First-principles data

| Formula | Space group | Case | Theory | Result |
|---|---|---|---|---|
| Cd2SnGeO6 | R3 | neutral Cd vacancy (site 2 of 2), 40-atom cell | r2SCAN | cell spin magnetic moment 1.993 μB; maximum spin magnetic moment on a single atom 0.256 μB |
| Ni2CdO4 | I41/a | Ga substituting for Cd, 1 in 4 | PBE | D(E) averaged from about 0.4 eV below to about 0.4 eV above EF 0.415 states/eV per atom; spin polarization P close to the Fermi level 82.25 %; cell spin magnetic moment 9.011 μB; maximum spin magnetic moment on a single atom 0.891 μB |